Simulation summary

Task: estimate the r2SCAN result for the vacancy-H pair (V_O–H_i) in HZO (Pc) (polar ortho. phase, Hf and Zr (001) planes stacked alternately, O site of coordination number 3, net charge -3, C1 defect symmetry).
Answer: bond length H-Zr (the shortest at the defect, 96-site cell, one k-point) 1.976 Å and net spin moment 0 μB